Calculated properties

We ran r2SCAN+rVV10 on r2SCAN geometries on an added rhodium atom in amorphous SiOₓ at x = 1.75 (charge state +1, averaged over cells) (remark: not checked against measurements; the glass is a bond-switching model; an electronic state is unsure) and found that its barrier to migrate 10 Å from its lowest site is 2.98 eV.
We ran B3LYP-D4/C-PCM on the first TS of the aqueous In(OH)2(H2O)-OIn(OH)2(H2O) + H3PO4 reaction (In-O bond breaking, cluster model of In2O3) (3 further explicit waters, etchant at 1 mol/L, a path on which the metal first binds the new group; at this point: In-O forms) and found that its magnitude of the imaginary frequency is 70 cm-1.